Computed values

r²SCAN run on Al3Co4Ge [P4/mmm], pressure: 10 GPa finished: density of states within about 0.2 eV of the Fermi energy = 0.317 states/eV per atom, spin polarization P close to the Fermi level = 58.12 %, maximum atom-resolved spin moment = 0.728 μ_B
PBEsol run on Ga4AlNSb4 [R3m] finished: density of states within about 0.2 eV of the Fermi energy = 0.140 states/eV per atom
PBEsol run on NiCo2Mo [I4/mmm] finished: density of states within about 0.2 eV of the Fermi energy = 1.214 states/eV per atom, mean magnitude of the group velocity on the Fermi surface = 2.220 10⁵ m/s
r²SCAN run on TiZrGeSi3 [C2], uniaxial [001] strain of +3.6% finished: density of states within about 0.2 eV of the Fermi energy = 0.350 states/eV per atom, energy relative to the unstrained structure = 16.89 meV/atom, stress along the uniaxial loading direction (positive for tension) = 9.411 GPa
HSE06 run on FeMnGe [Pmmn] finished: density of states within about 0.2 eV of the Fermi energy = 0.383 states/eV per atom, spin polarization P close to the Fermi level = -17.55 %, maximum atom-resolved spin moment = 3.590 μ_B
r²SCAN run on manganese tetraboride (MnB4) [Pnnm], (100) biaxial strain, ε = +1% finished: density of states within about 0.2 eV of the Fermi energy = 0.113 states/eV per atom, spin polarization P close to the Fermi level = 0.03 %, maximum atom-resolved spin moment = 0.765 μ_B
r²SCAN run on Ag4AuEr [F-43m] (remark: not the ground state) finished: density of states within about 0.2 eV of the Fermi energy = 1.787 states/eV per atom, spin polarization P close to the Fermi level = -69.12 %, maximum atom-resolved spin moment = 2.556 μ_B
SCAN run on Ti2CrSiC4 [P3m1], in the WTi2SiC4 lattice finished: density of states within about 0.2 eV of the Fermi energy = 0.088 states/eV per atom, spin polarization P close to the Fermi level = 99.95 %, maximum atom-resolved spin moment = 2.197 μ_B
HSE06 run on TiPt3Au2 [Cmmm] finished: density of states within about 0.2 eV of the Fermi energy = 0.347 states/eV per atom
MS2 run on FeRu2Ti3 [P4/mmm], pressure: 3 GPa finished: density of states within about 0.2 eV of the Fermi energy = 0.229 states/eV per atom
rSCAN run on TiNb3CN3 [P3m1] finished: density of states within about 0.2 eV of the Fermi energy = 0.427 states/eV per atom
PBEsol run on Pb3RhBa [I4mm] finished: density of states within about 0.2 eV of the Fermi energy = 0.470 states/eV per atom, G_VRH = 22.38 GPa, Young's modulus (Voigt–Reuss–Hill average) = 59.58 GPa, elastic stiffness constant C11 = 99.38 GPa, elastic stiffness constant C12 = 31.29 GPa, elastic stiffness constant C13 = 45.71 GPa
rev-vdW-DF2 run on 1T-MoS2 [P-3m1] finished: density of states within about 0.2 eV of the Fermi energy = 0.441 states/eV per atom, mean magnitude of the group velocity on the Fermi surface = 3.789 10⁵ m/s
PBEsol run on WHfSeTe3 [Pm] finished: density of states within about 0.2 eV of the Fermi energy = 0.572 states/eV per atom
LDA run on AlZnV4C2 [P-6m2], uniaxial [1-100] strain of +3% finished: density of states within about 0.2 eV of the Fermi energy = 0.574 states/eV per atom
LDA run on CoMn3V2Ge2 [R3m] (remark: doubtful: the average over energy may be far from the value at the Fermi level itself, and can even change the other way) finished: density of states within about 0.2 eV of the Fermi energy = 0.356 states/eV per atom
PBEsol run on Ti4HfC4P [I4/mmm] finished: density of states within about 0.2 eV of the Fermi energy = 0.249 states/eV per atom
SOGGA run on GaTa2Ge [P6_3/mmc] finished: density of states within about 0.2 eV of the Fermi energy = 0.487 states/eV per atom
r²SCAN-L run on PdTa2Sb3 [P-4m2], in the Hf2PdSb3 lattice finished: density of states within about 0.2 eV of the Fermi energy = 0.744 states/eV per atom
PBEsol run on FeRuP2 [P2_1/m], (001) biaxial strain, ε = -0.5% finished: density of states within about 0.2 eV of the Fermi energy = 0.429 states/eV per atom, spin polarization P close to the Fermi level = -31.42 %, maximum atom-resolved spin moment = 0.304 μ_B, energy relative to the unstrained structure = 0.772 meV/atom, average in-plane stress (tensile positive) = -2.026 GPa
vdW-DF2 run on Ru2NiAl3 [P4/mmm], -1.6% uniaxial strain along [001] finished: density of states within about 0.2 eV of the Fermi energy = 0.553 states/eV per atom
r²SCAN run on Cu2InBi [P4mm], on the lattice of Ni2InBi finished: density of states within about 0.2 eV of the Fermi energy = 0.290 states/eV per atom, mean magnitude of the group velocity on the Fermi surface = 10.59 10⁵ m/s
MS2 run on Ru3Ge [Pm-3m] finished: density of states within about 0.2 eV of the Fermi energy = 1.139 states/eV per atom, mean magnitude of the group velocity on the Fermi surface = 2.807 10⁵ m/s, spin polarization P close to the Fermi level = 0.78 %, maximum atom-resolved spin moment = 0.786 μ_B
rev-vdW-DF2 run on calcium disulphide (CaS2) [P-3m1] finished: density of states within about 0.2 eV of the Fermi energy = 1.140 states/eV per atom, mean magnitude of the group velocity on the Fermi surface = 2.450 10⁵ m/s, relative energy E_rel (reference: Pna21 structure) = 670.4 meV/atom
MS0 run on Hf3VMoC5 [Cm], on the lattice of Ti3VMoC5 finished: density of states within about 0.2 eV of the Fermi energy = 0.253 states/eV per atom
MS-PBEl run on Al4BN4As [R3m], at 1 GPa finished: density of states within about 0.2 eV of the Fermi energy = 0.084 states/eV per atom
WC run on NpAsTe [P4/nmm] finished: density of states within about 0.2 eV of the Fermi energy = 2.514 states/eV per atom, spin polarization P close to the Fermi level = 92.06 %, maximum atom-resolved spin moment = 3.419 μ_B
BEEF-vdW run on anti-CdCl2-type yttrium hypocarbide, [0001]–[11-20] shear strain: +1.8% finished: density of states within about 0.2 eV of the Fermi energy = 0.899 states/eV per atom, mean magnitude of the group velocity on the Fermi surface = 2.110 10⁵ m/s, energy relative to the unstrained structure = 0.330 meV/atom, shearing stress = 0.260 GPa
r²SCAN+rVV10 run on La2Mg [I4/mmm] finished: density of states within about 0.2 eV of the Fermi energy = 1.095 states/eV per atom, mean magnitude of the group velocity on the Fermi surface = 3.524 10⁵ m/s
PBEsol run on metallic rhodium (Rh) [Fm-3m] finished: density of states within about 0.2 eV of the Fermi energy = 1.275 states/eV per atom, mean magnitude of the group velocity on the Fermi surface = 6.195 10⁵ m/s
BLYP run on Ga4CoIrSc2 [Amm2] finished: density of states within about 0.2 eV of the Fermi energy = 0.705 states/eV per atom
LAK run on NaCl-type indium(III) arsenide, pressure: 3 GPa finished: density of states within about 0.2 eV of the Fermi energy = 0.534 states/eV per atom, mean magnitude of the group velocity on the Fermi surface = 7.507 10⁵ m/s